Calculated properties

CaV2Al4 [I4/mmm]
functional: DFT-r2SCAN
11 component of the elastic stiffness tensor in Voigt notation: 168 GPa
12 component of the elastic stiffness tensor in Voigt notation: 65.5 GPa
13 component of the elastic stiffness tensor in Voigt notation: 40.0 GPa
33 component of the elastic stiffness tensor in Voigt notation: 174 GPa
44 component of the elastic stiffness tensor in Voigt notation: 81.7 GPa
66 component of the elastic stiffness tensor in Voigt notation: 83.4 GPa

Sc3CrC3 [Cmcm]
functional: DFT-r2SCAN
11 component of the elastic stiffness tensor in Voigt notation: 282 GPa
12 component of the elastic stiffness tensor in Voigt notation: 118 GPa
13 component of the elastic stiffness tensor in Voigt notation: 77.0 GPa
22 component of the elastic stiffness tensor in Voigt notation: 235 GPa
23 component of the elastic stiffness tensor in Voigt notation: 63.6 GPa
33 component of the elastic stiffness tensor in Voigt notation: 320 GPa

PrZn11 [I41/amd]
functional: DFT-r2SCAN
11 component of the elastic stiffness tensor in Voigt notation: 175 GPa
12 component of the elastic stiffness tensor in Voigt notation: 57.2 GPa
13 component of the elastic stiffness tensor in Voigt notation: 48.9 GPa
33 component of the elastic stiffness tensor in Voigt notation: 187 GPa
44 component of the elastic stiffness tensor in Voigt notation: 54.2 GPa
66 component of the elastic stiffness tensor in Voigt notation: 56.0 GPa

brannerite-type CuV2O6 [C2/m]
functional: DFT-r2SCAN
remark: elastically unstable
11 component of the elastic stiffness tensor in Voigt notation: 145 GPa
12 component of the elastic stiffness tensor in Voigt notation: 76.5 GPa
13 component of the elastic stiffness tensor in Voigt notation: 33.2 GPa
22 component of the elastic stiffness tensor in Voigt notation: 238 GPa
23 component of the elastic stiffness tensor in Voigt notation: 74.4 GPa
33 component of the elastic stiffness tensor in Voigt notation: 93.2 GPa

Cu3Se4 [C2/m]
functional: DFT-r2SCAN
11 component of the elastic stiffness tensor in Voigt notation: 114 GPa
12 component of the elastic stiffness tensor in Voigt notation: 70.8 GPa
13 component of the elastic stiffness tensor in Voigt notation: 59.5 GPa
22 component of the elastic stiffness tensor in Voigt notation: 136 GPa
23 component of the elastic stiffness tensor in Voigt notation: 47.9 GPa
33 component of the elastic stiffness tensor in Voigt notation: 103 GPa

C5H8N4O3 [P21]
functional: r2SCAN+rVV10
11 component of the elastic stiffness tensor in Voigt notation: 19.4 GPa
12 component of the elastic stiffness tensor in Voigt notation: 8.0 GPa
13 component of the elastic stiffness tensor in Voigt notation: 7.2 GPa
22 component of the elastic stiffness tensor in Voigt notation: 36.4 GPa
23 component of the elastic stiffness tensor in Voigt notation: 12.8 GPa
33 component of the elastic stiffness tensor in Voigt notation: 37.4 GPa

Ca2Y2Pt3 [R-3m]
functional: DFT-r2SCAN
11 component of the elastic stiffness tensor in Voigt notation: 121 GPa
12 component of the elastic stiffness tensor in Voigt notation: 58.1 GPa
13 component of the elastic stiffness tensor in Voigt notation: 52.2 GPa
33 component of the elastic stiffness tensor in Voigt notation: 88.2 GPa
44 component of the elastic stiffness tensor in Voigt notation: 38.4 GPa
14 component of the elastic stiffness tensor in Voigt notation: 8.9 GPa

FeNF2 [C2/m]
functional: r2SCAN+U+rVV10
11 component of the elastic stiffness tensor in Voigt notation: 12.2 GPa
12 component of the elastic stiffness tensor in Voigt notation: 6.2 GPa
13 component of the elastic stiffness tensor in Voigt notation: 5.1 GPa
22 component of the elastic stiffness tensor in Voigt notation: 74.5 GPa
23 component of the elastic stiffness tensor in Voigt notation: 27.2 GPa
33 component of the elastic stiffness tensor in Voigt notation: 73.2 GPa

C12H13BrO2 [C2]
functional: r2SCAN+rVV10
44 component of the elastic stiffness tensor in Voigt notation: 4.5 GPa
55 component of the elastic stiffness tensor in Voigt notation: 6.9 GPa
66 component of the elastic stiffness tensor in Voigt notation: 4.9 GPa
15 component of the elastic stiffness tensor in Voigt notation: -0.2 GPa
25 component of the elastic stiffness tensor in Voigt notation: -0.7 GPa
35 component of the elastic stiffness tensor in Voigt notation: -3.1 GPa

Tl2Sn2S3 [C2/c]
functional: r2SCAN+rVV10
44 component of the elastic stiffness tensor in Voigt notation: 14.9 GPa
55 component of the elastic stiffness tensor in Voigt notation: 17.4 GPa
66 component of the elastic stiffness tensor in Voigt notation: 7.4 GPa
15 component of the elastic stiffness tensor in Voigt notation: -0.9 GPa
25 component of the elastic stiffness tensor in Voigt notation: 5.4 GPa
35 component of the elastic stiffness tensor in Voigt notation: -5.0 GPa

TaIr3 [P63/mmc]
functional: DFT-r2SCAN
11 component of the elastic stiffness tensor in Voigt notation: 645 GPa
12 component of the elastic stiffness tensor in Voigt notation: 210 GPa
13 component of the elastic stiffness tensor in Voigt notation: 187 GPa
33 component of the elastic stiffness tensor in Voigt notation: 706 GPa
44 component of the elastic stiffness tensor in Voigt notation: 177 GPa

Nb3B3C [Cmcm]
functional: DFT-r2SCAN
11 component of the elastic stiffness tensor in Voigt notation: 509 GPa
12 component of the elastic stiffness tensor in Voigt notation: 169 GPa
13 component of the elastic stiffness tensor in Voigt notation: 170 GPa
22 component of the elastic stiffness tensor in Voigt notation: 553 GPa
23 component of the elastic stiffness tensor in Voigt notation: 135 GPa
33 component of the elastic stiffness tensor in Voigt notation: 577 GPa

AuSbSe3 [C2/m]
functional: r2SCAN+rVV10
44 component of the elastic stiffness tensor in Voigt notation: 16.6 GPa
55 component of the elastic stiffness tensor in Voigt notation: 18.8 GPa
66 component of the elastic stiffness tensor in Voigt notation: 9.3 GPa
15 component of the elastic stiffness tensor in Voigt notation: 1.6 GPa
25 component of the elastic stiffness tensor in Voigt notation: -3.8 GPa
35 component of the elastic stiffness tensor in Voigt notation: -19.8 GPa

Cu3NbSe3S [R3m]
functional: DFT-r2SCAN
11 component of the elastic stiffness tensor in Voigt notation: 75.4 GPa
12 component of the elastic stiffness tensor in Voigt notation: 22.3 GPa
13 component of the elastic stiffness tensor in Voigt notation: 25.0 GPa
33 component of the elastic stiffness tensor in Voigt notation: 63.8 GPa
44 component of the elastic stiffness tensor in Voigt notation: 29.6 GPa
14 component of the elastic stiffness tensor in Voigt notation: 7.2 GPa

NaMn3(HPO4)2(PO4) [C2/c]
functional: r2SCAN+U
11 component of the elastic stiffness tensor in Voigt notation: 142 GPa
12 component of the elastic stiffness tensor in Voigt notation: 61.0 GPa
13 component of the elastic stiffness tensor in Voigt notation: 71.5 GPa
22 component of the elastic stiffness tensor in Voigt notation: 175 GPa
23 component of the elastic stiffness tensor in Voigt notation: 68.8 GPa
33 component of the elastic stiffness tensor in Voigt notation: 162 GPa

C18H28Cl4N4O10S2Zn [P-1]
functional: r2SCAN+rVV10
45 component of the elastic stiffness tensor in Voigt notation: 2.4 GPa
46 component of the elastic stiffness tensor in Voigt notation: -0.1 GPa
56 component of the elastic stiffness tensor in Voigt notation: -1.2 GPa

MnCr2Se3S [Cm]
functional: DFT-r2SCAN
46 component of the elastic stiffness tensor in Voigt notation: -9.2 GPa

Mg13Ir3 [R-3c]
functional: DFT-r2SCAN
11 component of the elastic stiffness tensor in Voigt notation: 106 GPa
12 component of the elastic stiffness tensor in Voigt notation: 44.1 GPa
13 component of the elastic stiffness tensor in Voigt notation: 47.4 GPa
33 component of the elastic stiffness tensor in Voigt notation: 98.5 GPa
44 component of the elastic stiffness tensor in Voigt notation: 28.0 GPa
14 component of the elastic stiffness tensor in Voigt notation: 1.5 GPa

NiHfON [P21/m]
functional: DFT-r2SCAN
44 component of the elastic stiffness tensor in Voigt notation: 82.4 GPa
55 component of the elastic stiffness tensor in Voigt notation: 20.8 GPa
66 component of the elastic stiffness tensor in Voigt notation: 95.9 GPa
15 component of the elastic stiffness tensor in Voigt notation: 16.1 GPa
25 component of the elastic stiffness tensor in Voigt notation: 1.1 GPa
35 component of the elastic stiffness tensor in Voigt notation: 3.5 GPa

CaIrAuGa2 [P4/nmm]
functional: DFT-r2SCAN
11 component of the elastic stiffness tensor in Voigt notation: 133 GPa
12 component of the elastic stiffness tensor in Voigt notation: 75.1 GPa
13 component of the elastic stiffness tensor in Voigt notation: 106 GPa
33 component of the elastic stiffness tensor in Voigt notation: 138 GPa
44 component of the elastic stiffness tensor in Voigt notation: 23.9 GPa
66 component of the elastic stiffness tensor in Voigt notation: 8.8 GPa

ZrAs2O7 [P21/c]
functional: DFT-r2SCAN
46 component of the elastic stiffness tensor in Voigt notation: 10.3 GPa

La6SbSe5 [C2/m]
functional: r2SCAN+rVV10
46 component of the elastic stiffness tensor in Voigt notation: 28.2 GPa

Ca2In2S5 [P-3m1]
functional: r2SCAN+rVV10
11 component of the elastic stiffness tensor in Voigt notation: 83.3 GPa
12 component of the elastic stiffness tensor in Voigt notation: 37.4 GPa
13 component of the elastic stiffness tensor in Voigt notation: 24.5 GPa
33 component of the elastic stiffness tensor in Voigt notation: 56.3 GPa
44 component of the elastic stiffness tensor in Voigt notation: 12.1 GPa
14 component of the elastic stiffness tensor in Voigt notation: 3.0 GPa

(C6H4O2)(C6I2F4) [P-1]
functional: r2SCAN+rVV10
45 component of the elastic stiffness tensor in Voigt notation: -2.1 GPa
46 component of the elastic stiffness tensor in Voigt notation: 3.1 GPa
56 component of the elastic stiffness tensor in Voigt notation: -2.7 GPa

La2Ir7 [R-3m]
functional: DFT-r2SCAN
11 component of the elastic stiffness tensor in Voigt notation: 301 GPa
12 component of the elastic stiffness tensor in Voigt notation: 180 GPa
13 component of the elastic stiffness tensor in Voigt notation: 140 GPa
33 component of the elastic stiffness tensor in Voigt notation: 374 GPa
44 component of the elastic stiffness tensor in Voigt notation: 63.1 GPa
14 component of the elastic stiffness tensor in Voigt notation: 22.2 GPa

Lu2OsB6 [Pbam]
functional: DFT-r2SCAN
44 component of the elastic stiffness tensor in Voigt notation: 202 GPa
55 component of the elastic stiffness tensor in Voigt notation: 207 GPa
66 component of the elastic stiffness tensor in Voigt notation: 234 GPa

SrCuAlS3 [P21/m]
functional: DFT-r2SCAN
11 component of the elastic stiffness tensor in Voigt notation: 85.0 GPa
12 component of the elastic stiffness tensor in Voigt notation: 34.0 GPa
13 component of the elastic stiffness tensor in Voigt notation: 53.3 GPa
22 component of the elastic stiffness tensor in Voigt notation: 136 GPa
23 component of the elastic stiffness tensor in Voigt notation: 43.2 GPa
33 component of the elastic stiffness tensor in Voigt notation: 133 GPa

Cr3P [Pm-3n]
functional: DFT-r2SCAN
11 component of the elastic stiffness tensor in Voigt notation: 462 GPa
12 component of the elastic stiffness tensor in Voigt notation: 103 GPa
44 component of the elastic stiffness tensor in Voigt notation: 148 GPa

Mg14CrVO16 [Pmmm]
functional: r2SCAN+U
11 component of the elastic stiffness tensor in Voigt notation: 271 GPa
12 component of the elastic stiffness tensor in Voigt notation: 111 GPa
13 component of the elastic stiffness tensor in Voigt notation: 126 GPa
22 component of the elastic stiffness tensor in Voigt notation: 332 GPa
23 component of the elastic stiffness tensor in Voigt notation: 82.0 GPa
33 component of the elastic stiffness tensor in Voigt notation: 267 GPa

PtAuGa2 [Pmc21]
functional: DFT-r2SCAN
44 component of the elastic stiffness tensor in Voigt notation: 62.6 GPa
55 component of the elastic stiffness tensor in Voigt notation: 66.0 GPa
66 component of the elastic stiffness tensor in Voigt notation: 62.3 GPa

Ta3Fe8In [P3m1]
functional: DFT-r2SCAN
11 component of the elastic stiffness tensor in Voigt notation: 312 GPa
12 component of the elastic stiffness tensor in Voigt notation: 112 GPa
13 component of the elastic stiffness tensor in Voigt notation: 99.7 GPa
33 component of the elastic stiffness tensor in Voigt notation: 328 GPa
44 component of the elastic stiffness tensor in Voigt notation: 73.5 GPa
14 component of the elastic stiffness tensor in Voigt notation: 2.0 GPa

WCrFe [Imma]
functional: DFT-r2SCAN
11 component of the elastic stiffness tensor in Voigt notation: 418 GPa
12 component of the elastic stiffness tensor in Voigt notation: 132 GPa
13 component of the elastic stiffness tensor in Voigt notation: 171 GPa
22 component of the elastic stiffness tensor in Voigt notation: 402 GPa
23 component of the elastic stiffness tensor in Voigt notation: 161 GPa
33 component of the elastic stiffness tensor in Voigt notation: 331 GPa